First-principles data

r2SCAN run on nickel arsenide Ni2As in Fm-3m finished: formation energy from the elements = -0.21 eV per atom